Calculated properties

HSE06 hybrid DFT gives the (100) surface of Pt4CuAl3 (Fmmm) (5.9 Å film) (remark: doubtful) an electronic density of states near the Fermi level (within about 0.2 eV) of 0.327 states/eV per atom.

DFT-LDA gives YAu2Ga2 (I4/mmm) an electronic density of states near the Fermi level (within about 0.2 eV) of 0.451 states/eV per atom.

GGA-PBEsol gives a (11-20)-oriented HfZrCu6 surface (R-3) (7.4 Å thick film) an electronic density of states near the Fermi level (within about 0.2 eV) of 0.550 states/eV per atom.

GGA-PBEsol predicts that SrPdZnGe2 (I-4m2) has an electronic density of states near the Fermi level (within about 0.2 eV) of 0.335 states/eV per atom, a Hill-averaged shear modulus G_H of 36.37 GPa, an E_VRH of 94.66 GPa, a C11 of 136.5 GPa, a C12 of 31.36 GPa and a C13 of 62.19 GPa.

DFT-LDA gives a (010)-oriented YIrGe surface (Pnma) (8.5 Å thick film) an electronic density of states near the Fermi level (within about 0.2 eV) of 0.544 states/eV per atom.

OFR2 predicts that MoFe2Pt3 (P4/mmm) has an electronic density of states near the Fermi level (within about 0.2 eV) of 0.621 states/eV per atom, a degree of spin polarisation around E_F of -19.71 % and a largest single-site spin moment (m_max) of 3.049 Bohr magnetons.

HSE06 hybrid DFT predicts that TaV2Co5 (I4/mmm) has an electronic density of states near the Fermi level (within about 0.2 eV) of 0.533 states/eV per atom.

DFT-LDA gives CaMgAuAl (C2/m) an electronic density of states near the Fermi level (within about 0.2 eV) of 0.459 states/eV per atom.